Calculated properties

LiYB (Cmcm)
functional: r2SCAN
shear elastic modulus: 27 GPa
Young's modulus of elasticity: 63 GPa

potassium nickel fluoride K2Ni3F8 (R-3m, No. 166)
functional: r2SCAN+U
shear elastic modulus: 20 GPa
Young's modulus of elasticity: 52 GPa

Al2Si4O10(O2) (P-1, No. 2)
functional: r2SCAN+rVV10
shear elastic modulus: 40 GPa
Young's modulus of elasticity: 98 GPa

wurtzite-stannite Cu2ZnSiSe4
functional: r2SCAN+rVV10
shear elastic modulus: 31 GPa
Young's modulus of elasticity: 82 GPa